Ag2Co3(P2O7)2 in P-1, (001) surface, ending in O over Ag, from the bulk band edges by r²SCAN+U => E_vac − E_VBM 6.5 eV
Sr2RhF8 in C2/m, (110) surface, ending in F over Sr, from the bulk band edges by DFT-HSE06 => E_vac − E_VBM 7.9 eV
Ba2CaTe3(10-11) slab in #164, terminated by a half-occupied layer of Ca, with Te beneath, from the bulk band edges by DFT-HSE06 => E_vac − E_VBM 4.6 eV
Ag2HgSiS4(110) slab in #121, terminated by a half-occupied layer of Ag, with S beneath, from the bulk band edges by DFT-HSE06 => E_vac − E_VBM 6.8 eV
Li2TaNbO6(11-20) slab in #146, O-terminated, with O and O beneath, from the bulk band edges by DFT-r2SCAN => E_vac − E_VBM 8.4 eV
La2Fe2S5(010) slab in #36, FeS2-terminated, with S beneath, from the bulk band edges by DFT-r2SCAN => E_vac − E_VBM 5.1 eV
defect chalcopyrite CdGa2Se4 in I-4, (100) surface, ending in Se over Se and CdGa2, from the bulk band edges by r²SCAN+rVV10 => E_vac − E_VBM 6.8 eV
Ru2CrGe in Fm-3m, (111) surface, ending in Ru over Cr, from the bulk band edges by DFT-r2SCAN => E_vac − E_VBM 4.0 eV
beta-Si3N4(10-10) slab in #176, Si-terminated, with N beneath, from the bulk band edges by DFT-r2SCAN => E_vac − E_VBM 6.4 eV
In4As3P(010) slab in #25, InP-terminated, with InAs beneath, from the bulk band edges by DFT-HSE06 => E_vac − E_VBM 5.3 eV
cubic double perovskite Sr2CrTaO6(111) slab, terminated by a half-occupied layer of Cr, with SrO3 beneath, from the bulk band edges by r²SCAN+U => E_vac − E_VBM 4.0 eV
Zr2Ru3Sb2(10-11) slab in #160, Sb-terminated, with Ru, Zr, Ru, Sb and Ru beneath, from the bulk band edges by DFT-r2SCAN => E_vac − E_VBM 4.2 eV
Sb4Se3S3(010) slab in #26, S-terminated, with Sb, S, Se and Sb beneath, from the bulk band edges by DFT-HSE06 => E_vac − E_VBM 6.4 eV
Pb3ZrTi2O9 in Pmm2, (010) surface, ending in PbO over TiO2, PbO and TiO2, from the bulk band edges by DFT-HSE06 => E_vac − E_VBM 5.2 eV
Ge2TeS(001) slab in #11, Te-terminated, with Ge beneath, from the bulk band edges by DFT-r2SCAN => E_vac − E_VBM 4.7 eV
PdTe2O5(110) slab in #15, terminated by Te (out of TeO2), with O, 2 O (out of TeO2) and Te beneath, from the bulk band edges by DFT-HSE06 => E_vac − E_VBM 5.5 eV
Sr3GaP3(001) slab in #64, Sr-terminated, with 2 Sr beneath, from the bulk band edges by r²SCAN+rVV10 => E_vac − E_VBM 3.4 eV
tetragonal LaNbO4(112) slab, O-terminated, with 2 O beneath, from the bulk band edges by DFT-HSE06 => E_vac − E_VBM 8.1 eV
InAlO3(10-10) slab in #194, AlO2-terminated, with In2O2 beneath, from the bulk band edges by DFT-r2SCAN => E_vac − E_VBM 6.2 eV
NaNd2IrO6 in P21/c, (010) surface, ending in O over O and Nd, from the bulk band edges by DFT-r2SCAN (remark: 4f levels left out) => E_vac − E_VBM 4.3 eV
CuNi3O4(010) slab in #65, O-terminated, with 2 Ni beneath, from the bulk band edges by DFT-HSE06 => E_vac − E_VBM 5.3 eV
ilmenite-type MnSnO3(01-12) slab, O-terminated, with O and Mn beneath, from the bulk band edges by DFT-HSE06 => E_vac − E_VBM 6.0 eV
Rb3AsO4(100) slab in #62, O-terminated, with 2 Rb beneath, from the bulk band edges by DFT-r2SCAN => E_vac − E_VBM 5.6 eV
Mg5Se4S(010) slab in #71, Mg5Se4S-terminated, with Mg5Se4S beneath, from the bulk band edges by DFT-HSE06 => E_vac − E_VBM 5.5 eV
Ba2TeSe(10-11) slab in #166, terminated by a half-occupied layer of Te, with Ba beneath, from the bulk band edges by DFT-HSE06 => E_vac − E_VBM 5.3 eV
MnFeSi2O6(010) slab in #15, terminated by a half-occupied layer of Fe, with 2 O beneath, from the bulk band edges by r²SCAN+U => E_vac − E_VBM 5.9 eV
LiSr4Si4N8F(100) slab in #104, SrSi-terminated, with N beneath, from the bulk band edges by DFT-r2SCAN => E_vac − E_VBM 3.0 eV
Cu2ZnSiSe2S2(100) slab in #5, terminated by a half-occupied layer of Cu, with SeS beneath, from the bulk band edges by DFT-r2SCAN => E_vac − E_VBM 4.7 eV
melilite-type Na2LiBe2F7(101) slab, terminated by F (out of 3 F), with Na, 2 F (out of 3 F) and Be beneath, from the bulk band edges by DFT-HSE06 => E_vac − E_VBM 10.2 eV
BaV2(P2O7)2 in P-1, (010) surface, ending in half a plane of Ba over O, from the bulk band edges by r²SCAN+U => E_vac − E_VBM 4.9 eV
BiSbTe3(001) slab in #10, terminated by 2 Te, with BiSb beneath, from the bulk band edges by r²SCAN+rVV10 => E_vac − E_VBM 4.9 eV
La4Ga2O9 in P21/c, (010) surface, ending in 2 Ga over 2 O, half a plane of O, 2 O and 2 La, from the bulk band edges by DFT-r2SCAN => E_vac − E_VBM 6.0 eV